Simulation summary

SrPdH3 [Pm-3m]
functional: r²SCAN
formation energy from the elements: -0.58 eV/atom

HgB2S4 [I-4]
functional: r2SCAN+rVV10
formation energy from the elements: -0.38 eV/atom

Be4AlC2N [P-3m1]
functional: r²SCAN
formation energy from the elements: -0.27 eV/atom

Li9Ni4Ti3O16 [R3m]
functional: r2SCAN+U
formation energy from the elements: -2.18 eV/atom

TlBiF4 [P-1]
functional: r²SCAN
formation energy from the elements: -2.38 eV/atom

As4Te3 [R-3m]
functional: r2SCAN+rVV10
formation energy from the elements: 0.04 eV/atom

Ti2S [P4/nmm]
functional: GGA-PBE
formation energy from the elements: -0.91 eV/atom

HfFe4Al8 [I4/mmm]
functional: r²SCAN
formation energy from the elements: -0.35 eV/atom

Sn2O2F9 [Immm]
functional: GGA-PBE
formation energy from the elements: -1.85 eV/atom

ZrVW [Amm2]
functional: GGA-PBE
formation energy from the elements: -0.07 eV/atom

Sr2NiIrO6 [C2/m]
functional: PBE+U
formation energy from the elements: -2.00 eV/atom

U2Fe2Sn [P4/mbm], ISPIN = 1
functional: r²SCAN
formation energy from the elements: 0.10 eV/atom